[r2SCAN-L] C6H16I2N2Pd in C2/c, at 3 GPa: electron effective mass m* = 1.09 m_e
[r2SCAN meta-GGA] Al2SSe2 in I41md, -3.6% uniaxial strain along [110], other dimensions held: electron effective mass m* = 0.41 m_e